Simulation summary

formula  case  method  remark  average displacement of the anions with respect to the cations [Å]  effective anion charge averaged over the switching path [e]
polar orthorhombic (Pca21) HfO2 with Sc on 12.5% of the cation sites and Mo on 6.25% of the cation sites  stress-free, one quasi-random Hf26Sc4Mo2O64 cell, uniform polarization reversal through the tetragonal structure  r²SCAN+rVV10  the tetragonal structure is distorted  0.539  -1.93